Simulation summary

formula  system  method  remark  initial-state part of BE(Zr 3d5/2) − BE(3d5/2 of Zr bonded to 4 Cl in ZrCl$_{4}$ gas) [eV]
Ge(100)-(2×1) with every dimer capped by one OH and one H, the OH groups aligned on one side of the row  Zr atom (in Cl3Zr; bonded to 3 Cl, and to 2 O of the surface) of reacted ZrCl4 (split into Cl3HOZr (with OH from the slab, on O) and Cl (on Ge)), at a coverage of 0.78/nm²  r²SCAN ΔSCF on r²SCAN+rVV10 geometries  not checked against measurements; other products may be lower; less sure for a transition metal in a compound  -1.11